According to PBEsol+D3(BJ), cubic ordered AlAs0.75P0.25 in P-43m, #215 (remark: doubtful) has a mean electronic relative permittivity of 9.108 and a long-wavelength refractive index (mean over directions) of 3.018. At the DFT (PBEsol) level, rhombohedral Hf3Si3N8 in R3, #146 shows a mean electronic relative permittivity of 6.713, a long-wavelength refractive index (mean over directions) of 2.591 and a birefringence (extraordinary less ordinary index) of -0.068. According to r2SCAN meta-GGA, rock-salt LiBr in Fm-3m has a mean electronic relative permittivity of 3.216, a long-wavelength refractive index (mean over directions) of 1.793 and a birefringence (extraordinary less ordinary index) of 0.000. As measured, it has an electronic permittivity of 3.2 (table mostly at 300 K) and a refractive index of 1.784 (cubic, at 589 nm). At the DFT (PBEsol) level, trigonal GaBN2 in P3m1, #156 shows a mean electronic relative permittivity of 5.460, a long-wavelength refractive index (mean over directions) of 2.337 and a birefringence (extraordinary less ordinary index) of 0.085. At the DFT (PBEsol) level, Cd2P3I in C2/c shows a mean electronic relative permittivity of 11.07 and a long-wavelength refractive index (mean over directions) of 3.328. At the DFT (PBEsol) level, tetragonal LaYGa2O6 in I-42m, #121 shows a mean electronic relative permittivity of 4.902. At the DFT (PBEsol) level, monoclinic ZrTiSi2O8 in Pm, #6 shows a mean electronic relative permittivity of 2.667 and a long-wavelength refractive index (mean over directions) of 1.633. At the DFT (PBEsol) level, orthorhombic KLaC2O6 in Pmn2_1, #31 shows a mean electronic relative permittivity of 2.912.